Calculated properties

α-In2Se3-type monolayer Al2SeTe2 (Te-Al-Se-Al-Te, bottom to top), relaxed from a polar start, fourfold metal below and sixfold above by r²SCAN+rVV10 (remark: not checked against measurements) -> Al-Se distance (Al with 4 neighbors) 2.32 Å, Al-Te distance (Al with 4 neighbors) 2.64 Å, Al-Te distance (Al with 6 neighbors) 2.70 Å, Al-Se distance (Al with 6 neighbors) 2.77 Å